First-principles data

ωB97X-D3(BJ) gives the transition state for the gas-phase protolysis reaction Rh(CH₃O)F₅ + CH₃OH → Rh(CH₃O)₂F₄ + HF (on the doublet potential energy surface) a d(Rh–F) of the breaking bond of 2.10 Å, a Rh–F Mayer BO (bond being broken) of 0.50, a d(H–O) of the breaking bond of 1.26 Å, a H–O Mayer BO (bond being broken) of 0.38, a bond-forming Rh···O distance of 1.95 Å and a Rh–O Mayer bond order (forming bond) of 0.78.